tetragonal ordered AlP0.8Sb0.2(100) slab (I-4, No. 82), 4.4 Å film
functional: r2SCAN+rVV10
E_vac − E_VBM: 5.3 eV

monoclinic Ga2Al3AsSb4(010) slab (Cm, No. 8), 4.3 Å film
functional: sX-LDA
E_vac − E_VBM: 5.6 eV

monoclinic Zr2Sn3S5Se5 (Cm, No. 8), free-standing 2D crystal, 1 layer
functional: HSE06+D3(BJ)
E_vac − E_VBM: 6.6 eV

PtSSe (P-3m1), sheet, 3 layers
functional: optB88-vdW
remark: doubtful
E_vac − E_VBM: 4.9 eV

ScCuO2, (11-20) slab, about 10 Å thick
functional: DFT (LDA)
E_vac − E_VBM: 4.7 eV

orthorhombic MgCd2S3(100) slab (Cmc2_1, No. 36), 18.4 Å film
functional: r2SCAN+D3(BJ)
E_vac − E_VBM: 6.6 eV

orthorhombic YMoN3(010) slab (Ama2, No. 40), 14.4 Å film
functional: DFT-HSE06
E_vac − E_VBM: 5.3 eV

orthorhombic RbBeF3(001) slab (P2_12_12_1, No. 19), 12.5 Å film
functional: DFT-HSE06
E_vac − E_VBM: 8.8 eV

W2MoS4Te2, free-standing 2D crystal
functional: DFT-HSE06
remark: doubtful
E_vac − E_VBM: 5.1 eV

monoclinic SnPtO4 (C2/m, No. 12), free-standing 2D crystal, 1 layer
functional: r2SCAN+rVV10
E_vac − E_VBM: 7.7 eV

orthorhombic antiperovskite Sr3SiO(100) slab, 3.5 Å film
functional: DFT-HSE06
E_vac − E_VBM: 2.7 eV

tetragonal ordered In0.6Ga0.4P(100) slab (I-4m2, No. 119), 8.0 Å film
functional: DFT-r2SCAN
E_vac − E_VBM: 5.4 eV

Ba3IrC3N3 (P63/m), (0001) surface, 11.4 Å film
functional: DFT-PBEsol
E_vac − E_VBM: 2.1 eV

tetragonal CsCdAs(100) slab (P4/nmm, No. 129), 13.8 Å film
functional: r2SCAN+rVV10
E_vac − E_VBM: 3.0 eV

monoclinic LaCoC(010) slab (P2_1/c, No. 14), 6.2 Å film
functional: DFT-HSE06
E_vac − E_VBM: 2.5 eV

YInI6, neutral Y-on-In antisite in a sheet, 32-atom cell
functional: HSE12s
E_vac − E_VBM: 7.3 eV

K2NiF6 (Fm-3m), (110) surface, 5.7 Å film
functional: DFT-r2SCAN
E_vac − E_VBM: 8.5 eV

trigonal CsMnVCl6(11-20) slab (P312, No. 149), 12.6 Å film
functional: DFT-HSE06
E_vac − E_VBM: 7.4 eV

TiMnS4 (P2/m), sheet, 1 layer
functional: r2SCAN+rVV10
E_vac − E_VBM: 5.9 eV

hexagonal YSeF(11-20) slab (P6_3/mmc, No. 194), 7.9 Å film
functional: DFT-r2SCAN
E_vac − E_VBM: 5.8 eV

Pd2GeO6, neutral O vacancy (next to 1 Ge and 2 Pd) in a sheet, 27-atom cell
functional: HISS
remark: doubtful
E_vac − E_VBM: 8.7 eV

orthorhombic MgCdZnTe3(010) slab (Imm2, No. 44), 11.2 Å film
functional: DFT-r2SCAN
E_vac − E_VBM: 5.6 eV

tetragonal Cs2MoOCl5(100) slab (I4mm, No. 107), 3.6 Å film
functional: DFT-r2SCAN
E_vac − E_VBM: 5.8 eV

rocksalt PbPo(001) slab, 6.6 Å film
functional: rVV10
E_vac − E_VBM: 4.5 eV